## Co3PdNi6 (P2_1/m), (010) surface, t_film = 3.5 Å
HSE results
remark: doubtful
E_vac − EF: 4.45 eV

## RhCo3Ni2Al6 (C2/m), (001) surface, t_film = 18.3 Å
HSE results
remark: doubtful
E_vac − EF: 4.78 eV